Computed values

We ran optB86b-vdW on substitutional sulfur on the oxygen site (SO) in AlLa3O [Pm-3m] (1-in-8 replacement) and found that its density of states within about 0.4 eV of the Fermi level is 0.748 states/eV per atom.
We ran DFT (PBEsol) on ZrW2 [P63/mmc] and found that its density of states within about 0.4 eV of the Fermi level is 0.584 states/eV per atom.
When substitutional carbon on the nitrogen site (C_N) (next to 3 V and 3 Zr) in VTiZrN3 [P3m1] (16.7% C substitution) is calculated with DFT (PBEsol), the density of states within about 0.4 eV of the Fermi level is 0.473 states/eV per atom.
When substitutional oxygen on the nitrogen site (ON) (site 2 of 2) in beta-ditantalum nitride (16.7% O substitution) is calculated with DFT (PBEsol), the density of states within about 0.4 eV of the Fermi level is 0.435 states/eV per atom.
We ran DFT (PBEsol) on substitutional lanthanum on the yttrium site (LaY) in Al3IrY2 [P6_3/mmc] (1-in-12 replacement) and found that its density of states within about 0.4 eV of the Fermi level is 0.602 states/eV per atom.
When a neutral W-on-Mo antisite in NbWMo2Si8 [I4/mmm] (24-atom cell) is calculated with r2SCAN meta-GGA, the density of states within about 0.4 eV of the Fermi level is 0.217 states/eV per atom.
When a neutral vacant gallium site (VGa) (next to 4 Al and 8 Ga) in SnAlGa6 [P4/mmm] (periodic cell with 32 atoms) is calculated with HSE06 hybrid DFT (remark: doubtful), the density of states within about 0.4 eV of the Fermi level is 0.425 states/eV per atom.
When Ge substituting for Ga (site 2 of 2) in Sc5Ga3 [C2/m] (1 in 12) is calculated with vdW-DF-C09, the density of states within about 0.4 eV of the Fermi level is 0.932 states/eV per atom.
We ran HSE06 hybrid DFT on a neutral Ta-on-Cu antisite in TaIr2Cu [P4/mmm] (32-atom cell) and found that its density of states within about 0.4 eV of the Fermi level is 0.289 states/eV per atom.
When BiAg5Sc6 [Immm] is calculated with HISS, the density of states within about 0.4 eV of the Fermi level is 0.507 states/eV per atom.
When Mg7Au [Fm-3m] is calculated with rMS-RPBEl (remark: doubtful), the density of states within about 0.4 eV of the Fermi level is 0.483 states/eV per atom.
When Cu4Au [Immm] is calculated with DFT (PBEsol), the density of states within about 0.4 eV of the Fermi level is 0.297 states/eV per atom.
We ran DFT (PBEsol) on substitutional chlorine on the tellurium site (ClTe) (site 1 of 2) in Bi3Sc8AsTe4 [R-3m] (1-in-8 replacement) and found that its density of states within about 0.4 eV of the Fermi level is 0.542 states/eV per atom.
When substitutional bismuth on the tin site (BiSn) in Sn2TaHfS8 [C2/m] (1-in-4 replacement) is calculated with r2SCAN+D3(BJ), the density of states within about 0.4 eV of the Fermi level is 0.298 states/eV per atom.
We ran r2SCAN meta-GGA on substitutional copper on the tantalum site (CuTa) in tantalum diboride (TaB2) [P-3m1] (1-in-18 replacement) and found that its density of states within about 0.4 eV of the Fermi level is 0.275 states/eV per atom.
We ran DFT-LDA on a neutral gold-on-yttrium antisite (AuY) in In8AuY2 [Cmmm] (periodic cell with 33 atoms) and found that its density of states within about 0.4 eV of the Fermi level is 0.396 states/eV per atom.
We ran DFT (PBEsol) on substitutional nitrogen on the oxygen site (NO) (next to 2 In and 1 Ir) in InIrO4 [P2_1/c] (1-in-16 replacement) and found that its density of states within about 0.4 eV of the Fermi level is 0.516 states/eV per atom.
We ran vdW-DF2 on T′-La2CuO4 [I4/mmm] and found that its density of states within about 0.4 eV of the Fermi level is 0.272 states/eV per atom.
We ran r2SCAN meta-GGA on a neutral vacant scandium site (VSc) in Ir5Sc2B2Si [P4/mbm] (periodic cell with 40 atoms) and found that its density of states within about 0.4 eV of the Fermi level is 0.275 states/eV per atom.
We ran r2SCAN+SOC on Al5Ir4Ta [P4/mmm] and found that its density of states within about 0.4 eV of the Fermi level is 0.245 states/eV per atom.
We ran OFR2 on a neutral vacant ruthenium site (VRu) in ZnCoRuTa [F-43m] (periodic cell with 32 atoms) and found that its density of states within about 0.4 eV of the Fermi level is 0.357 states/eV per atom.
We ran GFN1-xTB (tight binding) on NiAs-type titanium monoselenide and found that its density of states within about 0.4 eV of the Fermi level is 3.800 states/eV per atom.
When Ni3IrB2 [C2/m] is calculated with HLE17, the density of states within about 0.4 eV of the Fermi level is 0.518 states/eV per atom.
We ran MS-PBEl on substitutional indium on the germanium site (InGe) in Mo2W3Ge2Si8 [C2/m] (1-in-6 replacement) and found that its density of states within about 0.4 eV of the Fermi level is 0.176 states/eV per atom.
We ran TM on a neutral vacant scandium site (VSc) in Co4ScMgB4 [P4/mmm] (periodic cell with 40 atoms) and found that its density of states within about 0.4 eV of the Fermi level is 0.395 states/eV per atom.
When substitutional phosphorus on the tellurium site (PTe) in Hf5Te4 [I4/m] (1-in-12 replacement) is calculated with optPBE-vdW, the density of states within about 0.4 eV of the Fermi level is 0.629 states/eV per atom.
We ran HISS+SOC on Zr3Te2Se [Cmcm] and found that its density of states within about 0.4 eV of the Fermi level is 0.306 states/eV per atom and its energy of mixing from ZrTe and ZrSe in the P63/mmc structure is 39.79 meV/atom.
When Y2PTe [R3m] is calculated with optB88-vdW, the density of states within about 0.4 eV of the Fermi level is 0.434 states/eV per atom.
We ran r2SCAN meta-GGA on a neutral vacant lanthanum site (VLa) in Sn4Au3AgLa2 [P-4m2] (periodic cell with 30 atoms) and found that its density of states within about 0.4 eV of the Fermi level is 0.386 states/eV per atom.
We ran optB88-vdW on substitutional antimony on the tin site (SbSn) in Sn2ZnPt9 [P4/mmm] (1-in-8 replacement) and found that its density of states within about 0.4 eV of the Fermi level is 0.513 states/eV per atom.
When substitutional tungsten on the tantalum site (WTa) (site 1 of 2) in TiTa2SiC4 [P3m1] (1-in-8 replacement) is calculated with r2SCAN meta-GGA, the density of states within about 0.4 eV of the Fermi level is 0.394 states/eV per atom.
We ran r2SCAN meta-GGA on substitutional copper on the niobium site (CuNb) in A15 triniobium aluminide [Pm-3n] (1-in-24 replacement) and found that its density of states within about 0.4 eV of the Fermi level is 0.984 states/eV per atom.